DFT results

Calculations on V2Rh in Fd-3m with r²SCAN yield a lowest optical phonon at the zone centre (negative if imaginary) of 128.1 cm⁻¹.